Within AM05, HfTi2S3 in P-62c (remark: doubtful: it includes the strain energy of another functional's geometry) is found to have an enthalpy of mixing ΔH_mix from the P-6m2 end members TiS and HfS of 18.35 meV atom⁻¹.